BaPbCu4O4 (space group I-4m2) | MS2 | hole mass (harmonic mean over directions): 2.156 m_e
monoclinic Cs6ZnSnSe6 (space group Cm) | DFT-PBEsol (remark: doubtful) | hole mass (harmonic mean over directions): 5.138 m_e
rhombohedral InScO3 (space group R32) | DFT (LDA) | hole mass (harmonic mean over directions): 1.385 m_e
MgTiO3 (space group C2/m) | DFT-PBEsol | hole mass (harmonic mean over directions): 2.151 m_e | shear modulus (Hill average): 67.77 GPa | Young's modulus (Hill average): 177.8 GPa | Poisson's ratio (Hill average): 0.312 | longitudinal speed of sound in a polycrystal: 8.040 km/s; vs experimental value: MgTiO3 (ilmenite structure, R-3): longitudinal speed of sound 8.38 km/s (polycrystal)
hexagonal ordered Ba0.5Ca0.5MnO3 (space group P-6m2) | DFT-PBE (remark: doubtful: the gap is so narrow that the bands may be inverted) | hole mass (harmonic mean over directions): 2.884 m_e
ScPb2SbO6 (space group Fm-3m) | DFT (LDA) (remark: doubtful) | hole mass (harmonic mean over directions): 1.558 m_e
monoclinic Ti4N4SO (space group Cm), [001]–[010] shear strain: +2.25% | DFT-PBEsol (remark: doubtful) | hole mass (harmonic mean over directions): 3.285 m_e
BaCaSn2O6 (space group Amm2), on the lattice of BaCaTi2O6 | DFT-r2SCAN | hole mass (harmonic mean over directions): 1.194 m_e
tetragonal Cs2BaV4O12 (space group P4/mmm) | DFT-PBEsol | hole mass (harmonic mean over directions): 2.780 m_e
beta-Sn3N4 | DFT-r2SCAN (remark: doubtful) | hole mass (harmonic mean over directions): 2.594 m_e
orthorhombic ordered Ba0.5Ca0.5HfO3 (space group Pmm2) | DFT-PBE (remark: doubtful) | hole mass (harmonic mean over directions): 1.786 m_e
orthorhombic GeTiO3 (space group Amm2) | DFT-PBEsol | hole mass (harmonic mean over directions): 0.751 m_e
triclinic Ca2MgH4P2O10 (space group P-1), +2% equibiaxial strain in (001) | RPBE+D3 (remark: doubtful) | hole mass (harmonic mean over directions): 3.245 m_e
cubic CaZrO3 (space group Pm-3m), using the CaTiO3 cell parameters | LDA (VWN) (remark: doubtful) | hole mass (harmonic mean over directions): 0.566 m_e
orthorhombic Mg2SeSO8 (space group Amm2) | PBE+U | hole mass (harmonic mean over directions): 2.165 m_e
trigonal MgCd2Se2Te (space group P3m1) | DFT (LDA) | hole mass (harmonic mean over directions): 0.208 m_e
tetragonal ordered HfSn0.5Si0.5O4 (space group I-4m2), -4.5% biaxial (110) strain at constant perpendicular cell length | DFT-r2SCAN (remark: doubtful) | hole mass (harmonic mean over directions): 1.486 m_e
LuSbN2F2 (space group P-4m2) | DFT-PBE (remark: doubtful) | hole mass (harmonic mean over directions): 2.521 m_e
orthorhombic ordered Cd0.75Zn0.25Te0.5Se0.5 (space group Cmm2), uniaxial strain ∥ [010]: +1.5% | GLLB-SC | hole mass (harmonic mean over directions): 0.228 m_e
tetragonal HgClI (space group P-4m2) | PBE+D3(BJ) (remark: doubtful) | hole mass (harmonic mean over directions): 0.551 m_e
monoclinic Mg5ZnO6 (space group C2/m), +2% biaxial (001) strain at constant perpendicular cell length | AM05 (remark: doubtful) | hole mass (harmonic mean over directions): 1.642 m_e
cubic Cs2CdPbBr6 (space group Fm-3m), -2% equibiaxial strain in (001) | DFT-PBE | hole mass (harmonic mean over directions): 0.469 m_e
h-BN (space group P6_3/mmc), uniaxial strain ∥ [0001]: +1% | GLLB-SC (remark: doubtful) | hole mass (harmonic mean over directions): 1.260 m_e
NbWReS6, 2D sheet, biaxial in-plane strain ε = +2.4% | DFT-PBE | hole mass (harmonic mean over directions): 2.820 m_e | energy relative to the unstrained cell: 16.13 meV/atom | mean in-plane stress, positive in tension: 3.583 N/m
ilmenite-type ZnTiO3 (space group R-3) | GLLB-SC (remark: doubtful) | hole mass (harmonic mean over directions): 1.588 m_e
orthorhombic GeSi2O6 (space group C222), uniaxial strain ∥ [001]: +0.8% | DFT-PBE (remark: doubtful: the differences between the cells may be largely numerical noise or rounding) | hole mass (harmonic mean over directions): 2.961 m_e
orthorhombic CuBiTe2 (space group Pnma) | r²SCAN+D3(BJ) | hole mass (harmonic mean over directions): 0.669 m_e
rhombohedral ordered PbZr0.5Hf0.5O3 (space group R3m), uniaxial strain ∥ [0001]: -0.8% | WC | hole mass (harmonic mean over directions): 0.833 m_e
tetragonal AlNbO4 (space group P-4m2) | DFT-PBE (remark: doubtful) | hole mass (harmonic mean over directions): 1.062 m_e
orthorhombic Sc2AlN3 (space group Immm) | r²SCAN+rVV10 | hole mass (harmonic mean over directions): 0.400 m_e
InAlO3 (space group R32) | optB88-vdW (remark: doubtful) | hole mass (harmonic mean over directions): 1.874 m_e
monoclinic YScGa2N4 (space group Cm) | DFT-PBE (remark: doubtful) | hole mass (harmonic mean over directions): 0.580 m_e